| crystal | space group | case | functional | Seebeck coefficient at 600 K (doping 1e+18 per cm³) [μV/K] | Seebeck coefficient at 600 K (doping 1e+19 per cm³) [μV/K] | Seebeck coefficient at 600 K (doping 1e+20 per cm³) [μV/K] | Seebeck coefficient at 600 K (doping 1e+21 per cm³) [μV/K] |
|---|---|---|---|---|---|---|---|
| SrZrSiO5 | C2/c | electrons | r2SCAN with spin–orbit coupling | -653 | -455 | -265 | -113 |
| AlLiK₂P₂ | Ibam, orthorhombic | p-type carriers | r2SCAN with spin–orbit coupling | 682 | 484 | 286 | 106 |
| Ti₃Zn₂O₈ | C2/m, monoclinic | p-type carriers | HSE06 with spin–orbit coupling | 768 | 570 | 373 | 182 |
| WTa₁₂O₃₃ | C2, monoclinic | mobile electrons | HSE06 with spin–orbit coupling | -559 | -362 | -173 | -46 |